Computed values

With r2SCAN, we obtain for ordered ZrSn0.125Si0.875O4 (I-4, No. 82) a B0 of 239 GPa. With the study of a defect (r2SCAN+rVV10, against HSE06's band edges), we obtain for Al at an interstitial site in SnSe5 (C2/m, No. 12) a defect formation enthalpy at mid-gap EF under the growth conditions most favourable to the defect of -0.14 eV and a formation energy of the interstitial with the Fermi level at midgap, referenced to the pure element of -2.61 eV. With r2SCAN+rVV10, we obtain for F at an interstitial site in GeAsTe2 (P4/mmm, No. 123) (remark: for that concentration alone, with the framework broken) a F–host binding energy for a single guest atom of 2.68 eV. With r2SCAN, we obtain for Ba2CdP2 (Cmc2_1, No. 36) a G-modulus of 24 GPa and a Young's modulus of 61 GPa.